compound  symmetry  method  bulk modulus [GPa]
TaNbTe8  P422  PBEsol  40
PtNi3Al6  P3m1  EAM (force field)  82
CaPd12  P6/mmm  PET-OMAD-S (machine-learned potential)  163
Ca2Au2Cu  Immm  MACE-MPA-0 (machine-learned potential)  54